First-principles data

[HISS] H_i defect in amorphous In-Sn oxide, cation ratio In:Sn = 5:1 (remark: a learned potential made the glass; not checked against measurements): site-to-site standard deviation of the charge transition level ε(+1/-1) with the -1 state restricted to the hydride = 0.25 eV
[r2SCAN+rVV10] polar Pca2₁ phase of HfO₂ with 6.25 cat.% Y and 6.25 cat.% Ta, Hf₂₈Y₂Ta₂O₆₄ SQS supercell, one configuration, matched to the polar phase's (001) plane at +2% biaxial strain, own lowest-energy orientation (remark: not checked against measurements): energy relative to the polar orthorhombic Pca2_1 film = -12.4 meV per formula unit